First-principles data

DFT (PBEsol) gives monoclinic ordered Cs0.5K0.5BeBr3 (space group Cm) (+0.75% biaxial strain parallel to (100)) (remark: without LO-TO splitting) a highest Γ-point phonon frequency of 541 1/cm. DFT (r2SCAN) predicts that Ti4HfC4 (space group I4/m) (remark: without LO-TO splitting) has a highest Γ-point phonon frequency of 652 1/cm. r2SCAN+D3(BJ) gives ZrTiTe4 (space group P2/m) (-1% uniaxial strain along [001]) (remark: without LO-TO splitting) a highest Γ-point phonon frequency of 250 1/cm. DFT (PBEsol) gives monoclinic ordered CuIn0.5Ga0.5SeTe (space group C2) (+1.5% biaxial strain parallel to (001)) (remark: without LO-TO splitting) a highest Γ-point phonon frequency of 204 1/cm.